[hybrid DFT (HSE06)] TlO4Cl (F-43m), +3% biaxial strain in the (001) plane: calculated minimum direct energy gap = 6.242 eV
[DFT-PBEsol] ordered Hf0.5Ti0.5O2 (No. 141): calculated minimum direct energy gap = 3.574 eV
[LDA (VWN)] In2AlP2As (No. 44), -3% uniaxial deformation along [010]: calculated minimum direct energy gap = 0.792 eV
[revPBE+D3(BJ)] SbInSe2Te, isolated sheet (remark: doubtful: the gap is so narrow that the bands may be crossed or inverted): calculated minimum direct energy gap = 0.101 eV
[hybrid DFT (HSE06)] LaScTaNbO8 (No. 3): calculated minimum direct energy gap = 5.218 eV
[revPBE+D3(BJ)] In5AlAs6 (No. 8), -3% uniaxial deformation along [100] (remark: doubtful: the gap is so narrow that the bands may be crossed or inverted): calculated minimum direct energy gap = 0.139 eV
[DFT-PBE] Pb2ZrTiO6 (No. 99): calculated minimum direct energy gap = 2.429 eV
[r²SCANh] ordered Zr0.75Ti0.25O2 (No. 121): calculated minimum direct energy gap = 4.839 eV
[DFT (LDA)] K2TaNbO6 (No. 123): calculated minimum direct energy gap = 1.937 eV
[r²SCAN+D3(BJ)] Cd3Br4Cl2 (No. 2): calculated minimum direct energy gap = 3.724 eV
[GW (G0W0 from PBE)] rock-salt MgSe (Fm-3m), +1.5% uniaxial strain along [110], other dimensions held: calculated minimum direct energy gap = 3.437 eV [measured: unstrained MgSe (zinc blende, F-43m): band gap = 4.05 eV (300 K)]
[HSEsol] Ag2InGaO4 (No. 12): calculated minimum direct energy gap = 2.154 eV